Calculated properties

| formula | case | functional | remark | result |
|---|---|---|---|---|
| near-interface O vacancy in Al2SiO5/GaN(0001) | 1.1 Å into the amorphous Al2SiO5 from interface 2, the N face, (000-1), of GaN against Al2SiO5, total charge +1, reaction: H in the O vacancy → the vacancy + H on a nearby anion | HISS + transition-state theory with a kT/h prefactor | one path at one site in one model; may include a change elsewhere in the stack; not checked against measurements | log₁₀ of the forward reaction rate (s⁻¹) including zero-point energy at 125 °C -14.8; log₁₀ of the forward reaction rate (s⁻¹) including zero-point energy at 400 °C -3.3; base-10 logarithm of the reverse rate constant (s⁻¹) including zero-point energy at 125 °C -10.8; base-10 logarithm of the reverse rate constant (s⁻¹) including zero-point energy at 400 °C -0.9 |
| SiO2/Si(001) | Si dangling bond (backed by three Si, a centre of the Pb family) near the interface, 0.9 Å into the Si from interface 1, total charge 0, reaction: Si-Cl + H2O → Si-OH + HCl | HISS + transition-state theory with a kT/h prefactor | one path at one site in one model; more than one step, with one saddle converged; not checked against measurements | log₁₀ of the forward reaction rate (s⁻¹) including zero-point energy at 125 °C -6.1; log₁₀ of the forward reaction rate (s⁻¹) including zero-point energy at 400 °C 1.9 |
| O vacancy near the interface of amorphous Al2O3 on monolayer WSe2 | 1.7 Å into the amorphous Al2O3 from interface 1, total charge 0, reaction: the O vacancy + H2 → 2 H on its cations | RPBE + transition-state theory with a kT/h prefactor | one path at one site in one model; may include a change elsewhere in the stack; not checked against measurements | log₁₀ of the forward reaction rate (s⁻¹) including zero-point energy at 125 °C 2.6; log₁₀ of the forward reaction rate (s⁻¹) including zero-point energy at 400 °C 7.1; base-10 logarithm of the reverse rate constant (s⁻¹) including zero-point energy at 125 °C -7.5; base-10 logarithm of the reverse rate constant (s⁻¹) including zero-point energy at 400 °C 1.1 |
| an O vacancy near the interface of Si4O5N2 on Si(001) | 1.9 Å into the amorphous Si4O5N2 from interface 1, total charge 0, reaction: Si-Si + HF → Si-F + H-Si | HSE06 + transition-state theory with a kT/h prefactor | one path at one site in one model; not checked against measurements | log₁₀ of the forward reaction rate (s⁻¹) including zero-point energy at 125 °C 4.6; log₁₀ of the forward reaction rate (s⁻¹) including zero-point energy at 400 °C 8.2; base-10 logarithm of the reverse rate constant (s⁻¹) including zero-point energy at 125 °C -14.5; base-10 logarithm of the reverse rate constant (s⁻¹) including zero-point energy at 400 °C -3.1 |
| normal Si-O bond in the near-interface region of SiO2 on the polar faces of GaN | 1.3 Å into the amorphous SiO2 from interface 1, the Ga face, (0001), of GaN against SiO2, total charge 0, reaction: among the atoms of Si-O + HCl, a step that breaks O-H and forms O-H | HSE06 + transition-state theory with a kT/h prefactor | one path at one site in one model; a more direct path may be much lower; not checked against measurements | log₁₀ of the forward reaction rate (s⁻¹) including zero-point energy at 125 °C 0.5; log₁₀ of the forward reaction rate (s⁻¹) including zero-point energy at 400 °C 5.8; base-10 logarithm of the reverse rate constant (s⁻¹) including zero-point energy at 125 °C -2.2; base-10 logarithm of the reverse rate constant (s⁻¹) including zero-point energy at 400 °C 4.2 |
| Ge dangling bond with two Ge and one O back bonds near the Ge(001)/HfO2 interface | 0.4 Å into the Ge from interface 2, the lower (001) face of Ge against HfO2, total charge 0, reaction: Ge-H → H in one of that atom's back bonds | r2SCAN + transition-state theory with a kT/h prefactor | one path at one site in one model; not checked against measurements | log₁₀ of the forward reaction rate (s⁻¹) including zero-point energy at 125 °C -4.1; log₁₀ of the forward reaction rate (s⁻¹) including zero-point energy at 400 °C 3.1; base-10 logarithm of the reverse rate constant (s⁻¹) including zero-point energy at 125 °C 6.4; base-10 logarithm of the reverse rate constant (s⁻¹) including zero-point energy at 400 °C 9.3 |
| a Ge dangling bond (backed by three Ge) near the interface of SiO2 on Ge(001) | 1.1 Å into the Ge from interface 2, total charge 0, reaction: Ge• + H2O → Ge-OH + H | HISS + transition-state theory with a kT/h prefactor | one path at one site in one model; the released atom ends up bonded, not free; a higher saddle may be missing; not checked against measurements | log₁₀ of the forward reaction rate (s⁻¹) including zero-point energy at 125 °C -8.5; log₁₀ of the forward reaction rate (s⁻¹) including zero-point energy at 400 °C 0.5; base-10 logarithm of the reverse rate constant (s⁻¹) including zero-point energy at 125 °C 4.5; base-10 logarithm of the reverse rate constant (s⁻¹) including zero-point energy at 400 °C 8.2 |
| O vacancy defect near the interface of an amorphous SiO2 film with a β-Ga2O3(-201) substrate | 1.0 Å into the β-Ga2O3 from interface 1, total charge +2, reaction: H in the O vacancy + H on a nearby anion → the vacancy + H2 | HISS + transition-state theory with a kT/h prefactor | one path at one site in one model; not checked against measurements | log₁₀ of the forward reaction rate (s⁻¹) including zero-point energy at 125 °C -19.1; log₁₀ of the forward reaction rate (s⁻¹) including zero-point energy at 400 °C -5.8; base-10 logarithm of the reverse rate constant (s⁻¹) including zero-point energy at 125 °C 11.0; base-10 logarithm of the reverse rate constant (s⁻¹) including zero-point energy at 400 °C 12.0 |
| silicon dangling bond with C_2O back-bonds near the interface of a SiO2 layer on 3C-SiC(001) | 0.8 Å into the 3C-SiC from interface 1, total charge 0, reaction: Si• + H2 → Si-H + H | HSE06 + transition-state theory with a kT/h prefactor | one path at one site in one model; may include a change elsewhere in the stack; the reactants have a lower arrangement; this method missed its lab check | log₁₀ of the forward reaction rate (s⁻¹) including zero-point energy at 125 °C 6.0; log₁₀ of the forward reaction rate (s⁻¹) including zero-point energy at 400 °C 9.1 |
| Si DB backed by three O atoms near the Si0.5Ge0.5(001)/SiO2 interface, Si0.5Ge0.5 strained to Si | 3.6 Å into the amorphous SiO2 from interface 2, total charge 0, reaction: Si-H + H2O → Si-OH + H2 | r2SCAN + transition-state theory with a kT/h prefactor | one path at one site in one model; an end point may not be fully relaxed; not checked against measurements | log₁₀ of the forward reaction rate (s⁻¹) including zero-point energy at 125 °C -4.3; log₁₀ of the forward reaction rate (s⁻¹) including zero-point energy at 400 °C 3.0 |
| a Ga dangling bond (backed by three N) near the interface of SiO2 on the polar faces of Al0.25Ga0.75N | 0.6 Å into the Al0.25Ga0.75N from interface 1, the metal face, (0001), of Al0.25Ga0.75N against SiO2, total charge 0, reaction: among the atoms of Ga-H + NH3, a step that breaks Ga-H, Ga-O and N-H and forms Al-N, Al-H, Ga-O and H-H | r2SCAN + transition-state theory with a kT/h prefactor | one path at one site in one model; a more direct path may be much lower; the H2 is bound to the site; not checked against measurements | log₁₀ of the forward reaction rate (s⁻¹) including zero-point energy at 125 °C -9.8; log₁₀ of the forward reaction rate (s⁻¹) including zero-point energy at 400 °C -0.3; base-10 logarithm of the reverse rate constant (s⁻¹) including zero-point energy at 125 °C 3.3; base-10 logarithm of the reverse rate constant (s⁻¹) including zero-point energy at 400 °C 7.5 |
| V_O near the a-HfO2/a-SiO2 interface, model 2 | 5.3 Å into the amorphous SiO2 from interface 1, total charge 0, reaction: Si-Si + H2 → Si-H + H-Si | HISS + transition-state theory with a kT/h prefactor | one path at one site in one model; not checked against measurements | log₁₀ of the forward reaction rate (s⁻¹) including zero-point energy at 125 °C -12.6; log₁₀ of the forward reaction rate (s⁻¹) including zero-point energy at 400 °C -1.9; base-10 logarithm of the reverse rate constant (s⁻¹) including zero-point energy at 125 °C -27.0; base-10 logarithm of the reverse rate constant (s⁻¹) including zero-point energy at 400 °C -10.4 |